DD-PBE0 run on F on O's site in amorphous In-Zn oxide (In:Zn = 2:1), mean over sites (remark: a learned potential made the glass; not checked against measurements) finished: reaction energy for filling the oxygen vacancy with ½F2 (charge state +2 → +1, Fermi level at the CBM, negative if favorable) = -4.06 eV